Computed values

Cs2CdSe2O6 (space group R-3m, #166), substitutional aluminum on the cadmium site (Al_Cd), on 1 of 4 sublattice sites
functional: DFT (PBEsol)
unit cell dimension a: 5.784 angstrom
c-axis lattice parameter: 20.70 angstrom
⟨d_NN⟩ (dopant site, 6-fold coordination): 1.973 angstrom
ΔV/V (per-atom volumes): -1.416 %